When tetragonal Th2Cu [I4/mcm, no. 140] is calculated with r²SCAN, the ρλ along the worst axis is 13.7 ×10⁻¹⁶ Ω m².